Calculated properties

## clean Mo(110) surface, reaction MoCl5 → MoCl4* + Cl* at a full inhibitor layer of pentanenitrile (bound by BuCN → C5H8N* + ½ H2; 2.6 per nm²), less one molecule per cell,, 1.54 nm² cell
r2SCAN+rVV10 results
shorter reacting Mo-Cl distance at the transition state: 2.52 Å
transition-state Mo-Cl distance of the reacting pairs, longer of the two: 2.98 Å
transition-state Mo–Mo distance between the reacting atoms: 2.74 Å

## Si–N bond cleavage in Si(NH2)3-NHSi(NH2)3 (silicon nitride cluster model) via acid hydrolysis with aqueous H3O⁺, 3 further explicit waters, etchant at 1 mol/L, associative path
ωB97M-V/C-PCM//B3LYP-D4 results
remark: this method missed its lab check; in ωB97M-V/SMD it lies below a neighboring minimum, so is no barrier from that side
Gibbs free energy of the second transition state (H transfer) relative to the separated reactants at 25 °C: -36.9 kJ/mol
free energy of TS4 (2 hydrogen transfers) relative to the isolated reactants at 25 °C: -29.1 kJ/mol
Gibbs energy of the hydrogen-transfer transition state TS5 referenced to infinitely separated reactants at 25 °C: -30.1 kJ/mol

## XeF2 adsorbed on chlorinated m-HfO2(-111) (2.3 nm⁻² terminal Cl, 6.9 nm⁻² bridging Cl), coverage 0.76 per nm², intact
r2SCAN+rVV10 results
remark: at best metastable, as a reacted form is lower in r2SCAN+rVV10
minimum nonbonded F(ads)···Hf(surf) distance: 3.52 Å
maximum adsorption-induced Xe–F bond length change: 0.021 Å

## clean W(110) surface, surface W atom (bonded to 10 W, and to Cl of the adsorbate; level with the adsorbate-free surface's top heavy atom; one of 2 alike) beside reacted ClF3 (split into Cl (on W) and 3 × F (on W)), coverage 0.88 per nm²
r2SCAN ΔSCF on r2SCAN+rVV10 geometries results
remark: its lab check passed, but had no case like this; other products may be lower
BE(W 4f7/2) relative to the Fermi edge with single-line experimental calibration: 31.20 eV
tungsten 4f7/2 core-electron binding energy shift (ΔCEBE) from the same level in the substrate: -0.19 eV
initial-state contribution to the substrate-referenced tungsten 4f7/2 binding-energy shift: 0.00 eV
W 4f7/2 XPS shift due to final-state effects, measured from the substrate's own peak: -0.19 eV

## amorphous Ga2O3, O atom (bonded to 3 Ga at 1.88 to 2.11 Å), defect-free, quenched sample 3
LAK on r2SCAN geometries results
remark: such values missed their lab check; a learned potential made the glass
¹⁷O NMR quadrupolar coupling parameter C_Q: 2.91 MHz

## diamond cubic silicon, oxygen-fluorine pair (O_i–F_i), charge -1, Cs symmetry, atom: the defect's F, with 1 Si as neighbours
r2SCAN meta-GGA results
on-site force constant along the stiffest axis (all other atoms fixed): 8.65 eV/Å²
second-largest eigenvalue of the single-atom Hessian (all other atoms frozen): 5.56 eV/Å²
lowest eigenvalue of the single-atom Hessian (all other atoms frozen): 3.22 eV/Å²

## a-InGaZnO4 (low density, 5.24 g/cc), In atom (bonded to 6 O; to 5 O without the defect; 2.60 Å from the defect) at interstitial H (charge +1; as a hydroxyl; nearest metals Ga at 2.3 Å, Zn at 2.6 Å, In at 2.6 Å, Zn at 3.1 Å and Zn at 3.4 Å)
r2SCAN meta-GGA results
remark: not checked against measurements; a learned potential made the glass; without the cell's charged background, about 0.2 eV higher per unit of positive charge; with the core hole its sign may differ
initial-state In 1s core-level binding energy shift relative to the In average in the defect-free film: -0.05 eV
initial-state contribution to the In 1s binding energy shift, referenced to the same atom with no defect present: 0.45 eV

## TiN (Fm-3m), free-standing 0.64 nm thick (100) film, 3 atomic layers
r2SCAN meta-GGA results
relaxed interlayer spacing d_1,2 (layers numbered from the top): 2.090 Å
relaxed interlayer spacing d_2,3 (layers numbered from the top): 2.090 Å

## hexagonal Os (osmium) (P6_3/mmc), free-standing 0.69 nm thick (11-20) film, 5 atomic layers, 300 K, current along [0001]
PBEsol on rescaled r2SCAN geometries results
remark: not checked against measurements
ballistic conductance normalised to width: 12.4 G₀/nm
Sharvin conductance per unit cross section G_Sh/A: 1.41 ×10¹⁵ S/m²
ballistic conductance per unit area relative to bulk: 0.976
conductivity relative to bulk at the same constant relaxation time: 0.486

## a-SiO2 (4.1 OH/nm²), reaction [C4H10O2Si]H* + HfCp(NMe2)3 → [C4H10O2Si]Hf(C5H5)(NMe2)2* + HNMe2 (HfCp(NMe2)3 = (cyclopentadienyl)tris(dimethylamido)hafnium) at a full inhibitor layer of butyltrihydroxysilane (bound by Si(nBu)(OH)3 + H* → SiC4H11O2* + H2O; 2.8 per nm²), 1.45 nm² cell
optB88-vdW//r2SCAN+rVV10 results
remark: not checked against measurements; one patch of a glass that a learned potential made; the slab has a lower form
reaction energy from the separated reactants to the adsorbed products: -2.05 eV
overall reaction energy, separated reactants to separated products: -1.40 eV

## amorphous In-Zn oxide (In:Zn = 1:1), Zn atom (bonded to 4 O; 3.43 Å from the defect) at an O vacancy holding one H (charge +1; as H on metal; the missing O was bonded to 4 In; nearest metals In at 2.1 Å, In at 2.1 Å, In at 2.4 Å, In at 2.5 Å and In at 3.6 Å)
r2SCAN meta-GGA results
remark: not checked against measurements; a learned potential made the glass; without the cell's charged background, about 0.2 eV higher per unit of positive charge; with the core hole its sign may differ
initial-state Zn 1s core-level binding energy shift relative to the Zn average in the defect-free film: -0.11 eV
initial-state contribution to the Zn 1s binding energy shift, referenced to the same atom with no defect present: -0.02 eV

## amorphous oxide of Ga and Zn in the atomic ratio 1:2, Zn atom (neighbours O at 1.88, 1.96 and 1.98 Å; nearest metal Zn at 2.74 Å; 2.07 Å from the defect) at an O vacancy (charge +1; the missing O was bonded to 1 Ga and 2 Zn; nearest metals Ga at 1.8 Å, Zn at 2.1 Å, Zn at 2.3 Å, Zn at 3.2 Å and Ga at 3.4 Å)
HSE06 on r2SCAN geometries results
remark: a learned potential made the glass; it may ionize in a larger cell; this form is never the stable one in HSE06
s contribution to the local spin moment in the PAW sphere: 0.022 electrons
p component of the local spin magnetization in the PAW sphere: 0.021 electrons
on-site d spin population (PAW sphere): 0.007 electrons

## O vacancy close to the interface between Al2O3 and 4H-SiC(0001), 5.4 Å into the amorphous Al2O3 from interface 1, the Si face, (0001), of 4H-SiC against Al2O3, at a site bonded to 3 Al, Fermi level at the VBM of 4H-SiC, against O2 molecules
r2SCAN meta-GGA results
remark: one site in one model; includes a wider rearrangement of the stack; a lower structure may be missing; not checked against measurements
formation energy for a defect charge of +2: 7.43 eV

## cubic indium oxide, manganese atom occupying an indium lattice site (MnIn), charge 0, spin 2, on the In site with 6 O at a mean 2.19 Å, about C2 symmetry, nucleus: In with 6 O at 2.13 to 2.28 Å, 3.77 Å from the atom with the most spin, mean of 2 alike
HSE06 hybrid DFT results
remark: the isotropic part lacks core polarization
A(¹¹⁵In) principal value (smallest in magnitude): 9.39 MHz
intermediate-magnitude principal value of the ¹¹⁵In hyperfine tensor: 9.49 MHz
A(¹¹⁵In) principal value (largest in magnitude): 11.2 MHz

## Si-Ge bond-breaking step in wet etching of SiGe (modeled by the SiH(SiH3)2-GeH3 cluster) by liquid water, 3 further explicit waters, in pure water, an alternative to the lowest path found, associative path
r2SCAN-D4/SMD//B3LYP-D4 results
remark: this method missed its lab check; ωB97M-V's barriers for Ge and SiGe are far above those from measured etch rates
Δ‡G at 25 °C (greatest increase from the reactants or any preceding local minimum): 121.0 kJ/mol

## a-InGaZnO (In:Ga:Zn = 3:2:1), Ga atom (bonded to 4 O; to 5 O without the defect; 2.35 Å from the defect) at an O vacancy (charge 0; the missing O was bonded to 2 In and 1 Ga; nearest metals In at 1.7 Å, In at 1.8 Å, Ga at 2.4 Å, In at 3.0 Å and Ga at 3.4 Å)
r2SCAN meta-GGA results
remark: not checked against measurements; a learned potential made the glass; with the core hole its sign may differ
initial-state Ga 1s core-level binding energy shift relative to the Ga average in the defect-free film: 0.23 eV
initial-state contribution to the Ga 1s binding energy shift, referenced to the same atom with no defect present: 0.38 eV

## lone Rh adatom at a B-type step edge on the Rh(111) surface
transition-state theory on PBEsol results
remark: the same calculation in r2SCAN+rVV10 missed its lab check on barriers; the prefactor is assumed, and may be tenfold off
frequency per pathway of exchange descent at the step edge at 25 °C: 1.9e+07 s⁻¹
frequency per pathway of exchange descent at the step edge at 100 °C: 2e+08 s⁻¹
frequency per pathway of exchange descent at the step edge at 250 °C: 2.9e+09 s⁻¹
frequency per pathway of exchange descent at the step edge at 400 °C: 1.3e+10 s⁻¹

## adsorbed indium cluster of 3 atoms on the clean Ta-terminated θ-TaN(0001) surface, lowest form found, unreacted with the surface
RPBE results
remark: the same calculation in r2SCAN+rVV10 missed its lab check
cluster binding energy per atom vs. separated adatoms on the surface (positive = bound): 0.18 eV
single-atom removal energy, referenced to an isolated adatom on the surface: 0.38 eV
E_b/n relative to isolated gas-phase atoms (positive = bound): 2.83 eV

## gaseous MoH(CO)2⁻, triplet, anion of: dicarbonylhydridomolybdenum
r2SCAN-D4//ωB97X-D3(BJ) results
remark: a ground state's spin is unsure
electronic energy of the singlet state with respect to the triplet state: -0.01 eV

## a-InGaZnO (In:Ga:Zn = 1:3:2), O atom (bonded to 1 In and 2 Ga at 1.85 to 2.23 Å), defect-free, quenched sample 2
LAK on r2SCAN geometries results
remark: such values missed their lab check; a learned potential made the glass
¹⁷O NMR quadrupolar coupling parameter C_Q: 4.50 MHz

## Gd,Ce-codoped polar orthorhombic (Pca2_1) HfO2 with Gd on 12.5% and Ce on 6.25% of the cation sites and compensating vacancies on 3.12% of the O sites, stress-free, one quasi-random Hf26Gd4Ce2O62 cell
r2SCAN meta-GGA results
remark: not checked against measurements; the polar phase is strongly distorted
unit-cell dimension a: 5.252 Å
unit-cell dimension along the b axis: 5.132 Å
c: 5.143 Å

## clean Ru(0001) surface, reaction SiH3(NiPr2) → SiH2(NiPr2)* + H* (SiH3(NiPr2) = (diisopropylamino)silane), 1.01 nm² cell, gas at 10 Pa
transition-state theory on r2SCAN+rVV10 results
remark: this method missed its lab check on sticking probabilities; a lower, reacted state exists; an upper limit; no saddle was found; other bonds change too
log10 of net reaction events per site per second at 150 °C, disregarding competing reactions: 4.3
log10 of net reaction events per site per second at 250 °C, disregarding competing reactions: 4.3
log10 of net reaction events per site per second at 350 °C, disregarding competing reactions: 4.3
log10 of net reaction events per site per second at 450 °C, disregarding competing reactions: 4.2

## single Ti atom on free-standing ML 1H-MoS2 with a pair of nearest-neighbour vacant S columns
RPBE on r2SCAN+rVV10 geometries results
remark: the same calculation in r2SCAN+rVV10 missed its lab check
adsorption energy at the most stable site, relative to the isolated atom (positive = bound): 5.04 eV
energy at the penetration transition state, referenced to the free atom: -3.15 eV
energy relative to an adatom on the pristine sheet at its deepest site: -2.96 eV
saddle-point energy for permeation through the sheet, relative to an adatom on the pristine sheet: -1.07 eV

## bare (110) face of RuAl, surface Ru atom (bonded to 6 Al and 4 Ru, and to Ti of the adsorbate; 0.1 Å below the adsorbate-free surface's top heavy atom) beside intact adsorbed TiBr4, coverage 1.00 per nm²
r2SCAN ΔSCF on r2SCAN+rVV10 geometries results
remark: its lab check passed, but had no case like this; partly dissociated, with a bond stretched by over 18%; its calibration, in a metal, may not carry over; at best metastable, as a reacted form is lower
BE(Ru 3d5/2) relative to the Fermi edge with single-line experimental calibration: 279.16 eV

## a free-standing (001) film of 4 cation layers cut from polar orthorhombic (Pca21) Hf0.5Zr0.5O2, polar axis c, Hf and Zr in alternate planes, with 1 × (OH⁻ added on the positive face and H⁺ added on the negative face) per 26 Å² cell
HSE06 on r2SCAN+rVV10 geometries results
remark: not checked against measurements; sensitive to the arrangement of H; the k-mesh can miss a band edge
ionisation potential at the positive polar surface: 7.15 eV
ionization energy (IE) at the face with negative polarization charge: 7.09 eV
electron affinity (EA) on the face with positive polarisation charge: 2.24 eV
electron affinity (EA) on the face with negative polarisation charge: 2.17 eV
calculated band gap (counting any surface states): 4.92 eV

## cubic InP (indium phosphide) (F-43m), perfect 60° dislocation, Burgers vector 1/2⟨110⟩, line along ⟨110⟩, glide plane (111), core structure: glide set, with a 5/7 ring and a single period, dipole array with cores 20 Å apart
r2SCAN meta-GGA results
remark: not checked against measurements
mean core energy of the In and P cores for a core radius of one Burgers vector: 0.274 eV/Å
average dislocation energy per unit length for the indium and phosphorus cores, core and elastic terms included: 0.818 eV/Å
pre-logarithmic factor of the dislocation elastic energy: 0.384 eV/Å
mean dislocation formation volume per unit length for the In and P cores: 0.1 Å³/Å

## short-circuited Mo(110)/ZrO2(001)/Mo(110) capacitor with a monoclinic (P21/c) film, 8 cation planes thick, clamped to the polar phase's lattice, twofold axis a along the polar phase's long axis, bcc Mo strained to fit the film, abrupt single-domain model, at the narrower of its two interfaces
r2SCAN+rVV10 results
remark: not checked against measurements
number of contacts per unit area between film O and electrode Mo atoms: 13.8 per nm²
shortest contact distance between film O and electrode Mo atoms: 2.07 Å
average contact length d_avg from oxygen in the film to molybdenum in the electrode: 2.20 Å
number of contacts per unit area between film Zr and electrode Mo atoms: 25.0 per nm²
shortest contact distance between film Zr and electrode Mo atoms: 2.83 Å
average contact length d_avg from zirconium in the film to molybdenum in the electrode: 3.34 Å

## a proton bound to O at the 180° domain wall on (11-20) in R3c LiTaO3, the Y wall, charge +1, defect at (0.25, 0.625, 0.875) of the non-polar parent's rhombohedral cell, one defect per 81 Å² of wall
r2SCAN on r2SCAN+rVV10 geometries results
remark: not checked against measurements; uncorrected for its images' field, which can attract the wall
activation energy for the domain wall to step through the defect (easier direction): 0.047 eV
E_a for the wall step through the defect, harder direction: 0.057 eV
overall migration barrier of the domain wall past the defect in the easier direction: 0.622 eV
E_a for domain-wall motion past the defect (overall, hard direction): 0.640 eV

## process e⁻ + SnF3(OH) → SnF3⁻ + OH (DEA, gas phase)
CCSD(T)//ωB97X-D3(BJ) results
remark: not checked against measurements
thermochemical onset at 0 K: -0.41 eV

## interface between SiO2 and Si(001) in model 3, Si dangling bond (backed by three Si, a centre of the Pb family) near the interface, 0.9 Å into the Si from interface 1
HSE06 hybrid DFT results
remark: one site in one model
net spin moment of the cell at charge +1: 0.00 Bohr magnetons
Si–Si bond length, the shortest bond of the Si atom, in charge state +1: 2.281 Å
Q(Si) from IAO analysis, charge state +1: 0.16 e

## a-InGaZnO (In:Ga:Zn = 1:2:1), O atom (bonded to 1 In and 2 Ga; 3.41 Å from the defect) at an O vacancy holding one H (charge -1; as H on metal; the missing O was bonded to 1 In, 2 Ga and 1 Zn; nearest metals Zn at 1.8 Å, In at 2.2 Å, Ga at 2.4 Å, Ga at 3.1 Å and Zn at 3.4 Å)
HSE06 on r2SCAN geometries results
remark: such values missed their lab check; a learned potential made the glass; it may ionize in a larger cell; metals trap two of the electrons, and in HSE06 such forms are almost never as stable as charge +1
¹⁷O NMR quadrupolar coupling parameter C_Q: 5.31 MHz

## β-silicon nitride, hafnium atom occupying a silicon lattice site (HfSi), neutral
DFT (PBEsol) results
remark: its small supercell probably lowers the symmetry
shortest Hf–N distance around Hf (×3): 1.98 Å
force constant k of the Hf–N stretch (3 nearest N atoms): 19.6 eV/Å²
d(Hf–N) for the 4th nearest N atom: 2.00 Å
spring constant along the line from hafnium to the 4th closest nitrogen atom: 17.4 eV/Å²